Simulation summary

PrOs2B2 in Fddd, #70 by r²SCAN → √⟨u_a²⟩ of Pr at 298 K 0.082 Å, r.m.s. amplitude of vibration of praseodymium parallel to the b axis at 298 K 0.067 Å, u_rms of Pr along c at 298 K 0.089 Å, √⟨u_a²⟩ of Os at 298 K 0.062 Å, r.m.s. amplitude of vibration of osmium parallel to the b axis at 298 K 0.068 Å, u_rms of Os along c at 298 K 0.061 Å